| formula | system | method | lowest optical phonon at the zone centre (negative if imaginary) [cm⁻¹] |
|---|---|---|---|
| CsCl-type iron monosilicide | -1% (110) biaxial strain | PBEsol | 313.2 |